Computed values

Q: What does PBEsol give for PdPt₉Mg₂ in P4/mmm?
A: The lowest optical phonon at the zone centre (negative if imaginary) is 59.03 cm⁻¹.